Calculated properties

Crystal & Symmetry & System & Method & Result \\
\hline
monoclinic wolframite ScNbO$_{4}$ & - & (001)-plane biaxial strain: -2% & r2SCAN meta-GGA & largest O–ligand distance in the first coordination shell 2.159 angstrom; out-of-plane strain normal to (001) 1.670 % \\
Hg2TeO3 & Pma2 & at 1 GPa & r2SCAN+D3(BJ) & largest O–ligand distance in the first coordination shell 2.200 angstrom; dilatation ΔV/V -4.673 % \\
Ca$_{2}$Mg$_{2}$OF$_{6}$ & #59 & - & DFT (PBEsol) & largest O–ligand distance in the first coordination shell 2.237 angstrom \\
HfTiO$_{4}$ & #47 & uniaxial strain ε = +0.75% along [010] & r2SCAN meta-GGA & largest O–ligand distance in the first coordination shell 2.099 angstrom; mean lateral strain ε$_{lat}$ -0.097 % \\
CaPbTi$_{2}$O$_{6}$ & #25 & - & DFT (PBEsol) & largest O–ligand distance in the first coordination shell 2.002 angstrom \\
VAsO$_{5}$ & #31 & (001)-plane biaxial strain: -0.75% & PBE+D3(BJ) & largest O–ligand distance in the first coordination shell 2.025 angstrom; out-of-plane strain normal to (001) 0.694 % \\
LuGa$_{2}$AlO$_{6}$ & #8 & (001)-plane biaxial strain: -3% & DFT (PBE) & largest O–ligand distance in the first coordination shell 2.219 angstrom; out-of-plane strain normal to (001) 1.877 % \\
YScAl$_{2}$O$_{6}$ & #14 & external pressure of 7.5 GPa & DFT (PBEsol) & largest O–ligand distance in the first coordination shell 1.862 angstrom; dilatation ΔV/V -4.586 % \\